DFT results

Task: estimate the HSE06 result for a neutral Y interstitial in YMo2Si2C (P4/mmm) (48-atom cell).
Answer: density of states N(E) averaged over approximately EF ± 0.4 eV 0.385 states/eV per atom

Q: What does r²SCAN+rVV10 give for P(S) (next to 1 Mg and 3 Mn) in magnesium chromium manganese sulfide Mg₂CrMn₃S₈ (R3̄m, #166) (site fraction 1/16)?
A: The density of states N(E) averaged over approximately EF ± 0.4 eV is 0.286 states/eV per atom, the spin polarization ratio near the Fermi energy is 99.78 %, the M_tot per cell is 29 μB and the largest single-site spin moment (m_max) is 3.974 μB.

Task: estimate the PBEsol result for neutral Hfᵢ in hafnium tungsten titanium oxide HfWTi₂O₈ (C2, #5) (periodic cell with 36 atoms).
Answer: density of states N(E) averaged over approximately EF ± 0.4 eV 0.404 states/eV per atom, spin polarization ratio near the Fermi energy 24.30 %, M_tot per cell 2.76 μB and largest single-site spin moment (m_max) 0.474 μB

Task: estimate the HSE06 result for the Fe-Ni-Ga compound Fe₃NiGa₁₂ (Amm2, #38).
Answer: density of states N(E) averaged over approximately EF ± 0.4 eV 0.124 states/eV per atom, spin polarization ratio near the Fermi energy 44.32 % and largest single-site spin moment (m_max) 1.306 μB

Task: estimate the PBEsol result for P(B) in palladium boride Pd₂B (Pnnm, #58) (site fraction 1/8).
Answer: density of states N(E) averaged over approximately EF ± 0.4 eV 0.247 states/eV per atom

Task: estimate the LAK result for Au(Ir) in cobalt iridium silicide CoIrSi₄ (P4/mmm, #123) (site fraction 1/4).
Answer: density of states N(E) averaged over approximately EF ± 0.4 eV 0.258 states/eV per atom

Task: estimate the r²SCAN+D3(BJ)-ATM result for neutral V(I) (site 1 of 3) in copper iodide CuI₃ (P1̄, #2) (periodic cell with 32 atoms).
Answer: density of states N(E) averaged over approximately EF ± 0.4 eV 0.562 states/eV per atom

Q: What does LDA give for the V-Ni-Ga compound VNiGa (I4mm, #107)?
A: The density of states N(E) averaged over approximately EF ± 0.4 eV is 0.772 states/eV per atom.

Q: What does LDA give for In₃Al₄P₄Sb₃ (R3m, #160)?
A: The density of states N(E) averaged over approximately EF ± 0.4 eV is 0.144 states/eV per atom.

Q: What does r²SCAN+rVV10 give for the lanthanum iridium platinum phosphide La₂Ir₂Pt₂P₃ (I4̄m2, #119)?
A: The density of states N(E) averaged over approximately EF ± 0.4 eV is 0.344 states/eV per atom.

Task: estimate the MS0 result for Lu(Sc) (next to 1 In, 12 Ni and 3 Sc) in Sc-Ni-In compound Sc₃Ni₈In (P3m1, #156) (16.7% Lu substitution).
Answer: density of states N(E) averaged over approximately EF ± 0.4 eV 0.816 states/eV per atom

Task: estimate the r²SCAN+rVV10 result for Bi substituting for Sb (site 3 of 3) in Mo2Sb3 (C2/m) (1 in 18) (remark: doubtful: the average over energy may be far from the value at the Fermi level itself, and can even change the other way).
Answer: density of states N(E) averaged over approximately EF ± 0.4 eV 0.450 states/eV per atom

Task: estimate the r2SCAN result for Si(Cr) in B1 CrN (site fraction 1/16) (remark: not the ground state).
Answer: density of states N(E) averaged over approximately EF ± 0.4 eV 0.202 states/eV per atom, spin polarization ratio near the Fermi energy 45.79 % and largest single-site spin moment (m_max) 2.918 μB

Task: estimate the LDA result for ordered TaSi₁.₅Ge₀.₅ (Amm2, #38).
Answer: density of states N(E) averaged over approximately EF ± 0.4 eV 0.287 states/eV per atom

Q: What does optB88-vdW give for a neutral N interstitial in Ba2Mg6Ge3 (P31m) (33-atom cell)?
A: The density of states N(E) averaged over approximately EF ± 0.4 eV is 0.343 states/eV per atom.

Task: estimate the r2SCAN result for LaCu2Al3 (P6/mmm).
Answer: density of states N(E) averaged over approximately EF ± 0.4 eV 0.292 states/eV per atom

Q: What does HSE06 give for Mn(Ni) in Sc-Ni-Ga compound ScNi₄Ga (F4̄3m, #216) (site fraction 1/16)?
A: The density of states N(E) averaged over approximately EF ± 0.4 eV is 0.399 states/eV per atom, the spin polarization ratio near the Fermi energy is 5.88 %, the M_tot per cell is 9.516 μB and the largest single-site spin moment (m_max) is 3.834 μB.

Task: estimate the PBEsol result for Y6LiCu11Sn3Ge9 (P2).
Answer: density of states N(E) averaged over approximately EF ± 0.4 eV 0.321 states/eV per atom

Q: What does PBEsol give for Zr(Lu) in Lu-Pt-Al compound LuPtAl (Pnma, #62) (site fraction 1/8)?
A: The density of states N(E) averaged over approximately EF ± 0.4 eV is 0.509 states/eV per atom.

Task: estimate the r2SCAN result for the Mn-Fe-Co compound MnFe₃Co (I4mm, #107).
Answer: density of states N(E) averaged over approximately EF ± 0.4 eV 0.581 states/eV per atom, spin polarization ratio near the Fermi energy 29.15 % and largest single-site spin moment (m_max) 2.809 μB

Q: What does r²SCAN+SOC give for Mo(W) in hafnium tungsten silicide HfWSi (Pnma, #62) (25% Mo substitution)?
A: The density of states N(E) averaged over approximately EF ± 0.4 eV is 0.370 states/eV per atom.

Q: What does optB88-vdW give for neutral Sb(In) in gold silver indium antimonide Au₂AgInSb (P3m1, #156) (periodic cell with 30 atoms)?
A: The density of states N(E) averaged over approximately EF ± 0.4 eV is 0.389 states/eV per atom.

Task: estimate the HSE06 result for a neutral In-on-Ti antisite in TiIn3 (I4/mmm) (36-atom cell).
Answer: density of states N(E) averaged over approximately EF ± 0.4 eV 0.363 states/eV per atom

Task: estimate the r2SCAN result for ThOsSi3 (I4mm).
Answer: density of states N(E) averaged over approximately EF ± 0.4 eV 0.335 states/eV per atom